Calculated properties

[DFT (PBEsol)] monoclinic Cu2HgSiSeS2Te (Cm, monoclinic): calculated smallest direct gap = 0.342 eV
[HSE06 hybrid DFT] orthorhombic RbAu2PSe4 (I222, orthorhombic), pressure: 1.5 GPa: calculated smallest direct gap = 1.782 eV
[rVV10] B4P3N (Imm2): calculated smallest direct gap = 0.722 eV
[r2SCAN+D4] Ba2CN2Br2 (C2/m), -1% biaxial strain in the (001) plane: calculated smallest direct gap = 4.524 eV